Calculated properties

Within RPBE//r2SCAN+rVV10, the etch step (*Ge)2(*SiCl)GeCl → the surface without it + GeCl2(g) (GeCl2 leaving, with its neighbour's Cl) on Si0.5Ge0.5(100)-(2×1), with one Cl on each dimer atom (at a site where one Ge atom starts bonded to Cl at 2.16, Ge at 2.44, Ge at 2.45, Si at 2.47 Å, 1.22 nm² cell) (remark: r2SCAN+rVV10 missed its lab check on desorption; for the first to leave a perfect terrace; one random arrangement of the alloy) is found to have a reaction energy (to the separated products) of 2.92 eV.
Within DD-PBE0 on HSE06 geometries, B on the Si site complexed with Li at an interstitial site in α-quartz SiO$_2$ in P3$_2$21 (charge -1, spin 1/2, about C1 symmetry) (remark: this charge is never the stable one) is found to have a net spin on all the B atoms of 0.00 electrons, a net spin on all the Li atoms of 0.19 electrons, a net spin on all the O atoms of 0.38 electrons and a net spin on all the Si atoms of 0.43 electrons.
Within r2SCAN on HSE06 geometries, a B vacancy complexed with H at an interstitial site in cubic BN (charge 0, spin 1, about C3v symmetry, nucleus: N with 1 H at 1.02 Å and 3 B at 1.55 Å, 2.76 Å from the atom with the most spin) is found to have a quadrupole coupling eQVzz/h of ¹⁴N of 0.26 MHz and a net spin on the atom (in its Voronoi cell) of 0.004 electrons.
Within LAK on r2SCAN geometries, a Zn atom (bonded to 3 O and 1 H; to 4 O without the defect; 1.71 Å from the defect) at an O vacancy holding two H (charge 0; as two H on metals; the missing O was bonded to 4 Zn; nearest metals Zn at 2.0 Å, Zn at 2.1 Å, Zn at 2.4 Å, Zn at 2.8 Å and Zn at 2.9 Å) in amorphous Ga-Zn oxide (Ga:Zn = 1:5) (remark: such values missed their lab check; a learned potential made the glass; includes a lasting rearrangement of the glass) is found to have a quadrupole coupling C_Q of ⁶⁷Zn of 29.0 MHz.
gaseous SiH(NHtBu) (name: (tert-butylamido)hydridosilicon) was studied in G0W0@ωB97X-D3(BJ)//ωB97X-D3(BJ), where its binding energy of occupied level 7 (counted from the highest, with levels of like energy grouped) equals 15.1 eV, its binding energy of occupied level 8 (counted from the highest, with levels of like energy grouped) equals 15.5 eV, its binding energy of occupied level 9 (counted from the highest, with levels of like energy grouped) equals 16.3 eV, its binding energy of occupied level 10 (counted from the highest, with levels of like energy grouped) equals 17.1 eV and its binding energy of occupied level 11 (counted from the highest, with levels of like energy grouped) equals 18.9 eV.
Within CCSD(T)//ωB97X-D3(BJ), the reaction Zr(GeH$_3$)Cl$_3$(g) + e⁻ → Zr(GeH$_3$)Cl$_2$(g) + Cl⁻(g) (remark: not checked against measurements) is found to have a thermochemical threshold energy at 0 K of 1.58 eV.
Si$_3$Ge in the P-4m2 structure with 0.521% substitution of Si by As (1.9×10²⁰ cm⁻³) (ordered alloy, periodic array of neutral dopants, site beside 2 Si and 2 Ge, at the undoped r2SCAN lattice, site symmetry mm2, no spin-orbit coupling) was studied in LAK on r2SCAN geometries (remark: not checked against measurements; another form is close in energy, and other methods may prefer it), where its number of free electrons per dopant equals 1.
Within r2SCAN-D4//ωB97X-D3(BJ), the gas-phase dissociative ionization e⁻ + Ti(NCO)(NMe2)3 → Ti(NMe2)3 + NCO⁺ + 2 e⁻ (remark: not checked against measurements) is found to have a thermochemical threshold energy at 0 K of 16.75 eV.
A Mo atom (bonded to O and 4 Cl, and to O of the surface) of intact adsorbed MoOCl4 on clean monoclinic HfO$_2$($\bar{1}$11) slab (coverage 0.76 per nm²) was studied in r2SCAN ΔSCF on r2SCAN+rVV10 geometries (remark: not checked against measurements; less sure for a transition metal in a compound), where its initial-state part of the Mo 3d5/2 shift (relative to Mo bonded to O and 4 Cl in gaseous MoOCl4) equals -0.71 eV.
Al on the Ga site complexed with Be on the Ga site in alpha-GaN (net spin 1 μB at charge 0 and 0 μB at charge -1) was studied in DFT-HSE06, where its transition level above valence band (0/-1) equals 0.44 eV and its transition level below conduction band (0/-1) equals 2.78 eV.
the aqueous reaction Si(NH$_2$)$_2$(OH)-NHSiH$_3$ + OH⁻ (Si–N scission, SiN_x cluster model) (4 further explicit waters, etchant at 1 mol/L, associative path) was studied in LC-ωPBE-D3(BJ)/SMD//B3LYP-D4 (remark: this method missed its lab check), where its Gibbs energy of the reactant complex relative to the separated reactants (25 °C) equals -4.7 kJ/mol, its Gibbs energy of the first transition state relative to the separated reactants (Si-O forms, 25 °C) equals 53.6 kJ/mol, its Gibbs energy of the first intermediate relative to the separated reactants (adduct, 25 °C) equals 24.6 kJ/mol, its Gibbs energy of the second transition state relative to the separated reactants (H transfer, 25 °C) equals 36.4 kJ/mol, its Gibbs energy of the second intermediate relative to the separated reactants (adduct, 25 °C) equals 3.9 kJ/mol and its Gibbs energy of the third intermediate relative to the separated reactants (adduct, 25 °C) equals 45.0 kJ/mol.
As on Ge's site next to C on Ge's site in diamond-cubic Ge in Fd-3m (net spin 1 μB at charge 0 and 0 μB at charge -1) was studied in DD-r2SCAN (remark: the pair isn't bound at some charges), where its transition level above valence band (0/-1) equals 0.57 eV and its transition level below conduction band (0/-1) equals 0.14 eV.
Within r2SCAN with half a core hole, an O atom (of a hydroxyl; neighbours Ga at 1.90 Å (which has 4 O), Ga at 2.24 Å (5 O), Zn at 2.28 Å (4 O); H at 0.979 Å; 0.98 Å from the defect) at interstitial H (charge +1; as a hydroxyl; nearest metals Ga at 2.4 Å, Zn at 2.5 Å, Zn at 2.5 Å, Zn at 2.7 Å and Zn at 2.7 Å) in gallium zinc oxide (amorphous, 1 Ga per 2 Zn) (1 eV broadening, energy scale calibrated to ZnO's measured peak) (remark: such values missed their lab check; a learned potential made the glass; includes a lasting rearrangement of the glass) is found to have an onset of the O K-edge absorption (where the cross-section reaches 0.25 Mb) of 534.08 eV, a centroid of the O K-edge absorption (over 528 to 548 eV) of 540.25 eV and a peak energy of the O K-edge absorption (the only peak) of 539.0 eV.
Within PBEsol ΔSCF on r2SCAN+rVV10 geometries, a C atom (in C6H18HfN3; bonded to 3 H and N; one of 6 alike) of the adsorbed product of the step Si-H* + Hf(NMe2)4 → Si-Hf(NMe2)3* + HNMe2 on 4H-SiC(0001) with a full monolayer of hydrogen atop the surface silicon atoms (coverage 1.02 per nm²) (remark: not checked against measurements; the product may have lower forms) is found to have a core-level C 1s binding-energy shift (relative to C bonded to 3 H and N in gaseous Hf(NMe2)4, a mean over 8 such atoms) of 0.03 eV.
Within HISS + one-dimensional multiphonon theory with HSE06 coupling, Ni on the La site in hexagonal La$_2$O$_3$ (net spin 2 μB at charge -1 and 1 μB at charge -2, in a metastable form at charge -1) (remark: it has rearranged away from the named sites; such values missed their lab check badly, and real capture can be far faster) is found to have a direct multiphonon capture cross-section at 300 K (electron capture at charge -1) of 2.1e-18 cm².
Ni_ads on free-standing monolayer puckered SnS was studied in DFT-HSE06 (remark: a charge is only barely stable), where its highest stable charge equals 2 e and its lowest stable charge equals -2 e.
Within r2SCAN+rVV10, HBr/GaAs(110)-(OH,H) with one OH on every top Ga and one H on every top As (coverage 0.74 per nm², reacted: split into Br (on Ga) and H (on O), 1 Br-H bond opened) (remark: not checked against measurements; the surface is metastable, as it has a lower form; other products may be lower) is found to have a reactive adsorption energy from the gas (negative if exothermic) of -1.34 eV.
Within harmonic transition-state theory on rev-vdW-DF2, the surface reaction Ni(CH$_3$N(CH$_3$)CH$_2$C(CH$_3$)O)(ads) → Ni(ads) + CH$_3$N(CH$_3$)CH$_2$C(CH$_3$)O(ads) on Ni$_2$Al$_3$(10$\bar{1}$1) (Al termination) (remark: this method missed its lab check on barriers; the saddle has no imaginary mode on a rigid slab; an earlier saddle may be higher) is found to have a log10 of the forward rate constant in s⁻¹ (200 °C) of 3.9, a log10 of the forward rate constant in s⁻¹ (300 °C) of 5.3 and a log10 of the forward rate constant in s⁻¹ (400 °C) of 6.3.
A Ga atom (bonded to 4 O at 1.83 to 1.87 Å) (the lower in coupling of 2 such) in gallium zinc oxide (amorphous, 5 Ga per 1 Zn) (defect-free, quenched sample 8) was studied in LAK on r2SCAN geometries (remark: such values missed their lab check; a learned potential made the glass), where its quadrupole coupling C_Q of ⁷¹Ga equals -8.6 MHz.
Al$_2$O$_3$/Al$_{0.25}$Ga$_{0.75}$N(0001) with Ga_Al near the interface (0.9 Å into the amorphous Al2O3 from interface 2, the N face, (000-1), of Al0.25Ga0.75N against Al2O3, at a site bonded to 1 N + 3 O, Fermi level at the VBM of Al0.25Ga0.75N, against α-Ga and fcc Al) was studied in DFT-HSE06 (remark: one site in one model; a hybrid's energy for a metal is a doubtful reference; not checked against measurements), where its formation energy (charge +1) equals 2.95 eV and its formation energy (charge 0) equals 2.54 eV.
Within RPBE//rev-vdW-DF2, the reaction 2 MoCl5(g) + 10/3 (CH3)3CNH2(g) → Mo2N(s) + 10/3 CH3C(CH2)CH3(g) + 7/6 N2(g) + 10 HCl(g) (remark: this method missed its lab check, putting depositions too far uphill) is found to have an electronic reaction energy of 4.39 eV, a reaction free energy with each gas at 1 bar (200 °C) of -3.02 eV, a reaction free energy with each gas at 1 bar (300 °C) of -4.29 eV and a reaction free energy with each gas at 1 bar (400 °C) of -5.57 eV.
Within PBE0-D3(BJ)//ωB97X-D3(BJ), dissociative electron attachment to TaCl$_4$(hexafluoroacetylacetonate) in the gas phase, giving TaCl$_4$ + the hexafluoroacetylacetonate anion (hfac: hexafluoroacetylacetonato) (remark: not checked against measurements) is found to have a thermochemical threshold energy at 0 K of 0.17 eV.
Within DFT-r2SCAN, GaP (F-43m) at 6.25% Ge occupancy of the P site (1.5×10²¹ Ge atoms per cm³) (periodic array of neutral dopants, at the undoped r2SCAN lattice, site symmetry -43m) (remark: not checked against measurements) is found to have a mean nearest-neighbor distance of Ge of 2.394 Å, a displacement of Ge from the lattice site of 0.00 Å and a mean nearest-neighbor distance of the replaced atom in the undoped host of 2.361 Å.
CoAl in Pm$\bar{3}$m (in biaxial tension in (100), equal strains in the plane, free along its normal) was studied in DFT-r2SCAN (remark: run without spin, though a magnetic state lies lower at the highest stress), where its strain energy (at 0.8% biaxial strain) equals 1.6 meV/atom, its strain energy (at 2% biaxial strain) equals 10.2 meV/atom and its strain energy (at 4% biaxial strain) equals 40.2 meV/atom.